alpha-cristobalite SiO2 (101) surface carrying 4.9 × 10¹⁴ single silanols/cm², band of the bend of CH bonded to two C and Hf (mixed with the C-C stretch of CH bonded to two C and Hf; the highest in wavenumber of 6 such; 4 modes per cell) at the reacting site after the step O-H* + HfCp2Cl2 → O-Hf(C5H5)2Cl* + HCl, slab model with a cell area of 1.6 nm²
functional: r2SCAN+rVV10
remark: such values missed their lab check in r2SCAN+rVV10; the product may have lower forms
lowest harmonic frequency in the band: 1461 cm-1
ω_harm (highest mode of the band): 1477 cm-1